DFT results

Formula, Symmetry, Functional, net spin moment [Bohr magnetons per atom]
Zr2VS2Se4, P3m1, DFT (LDA), 0.12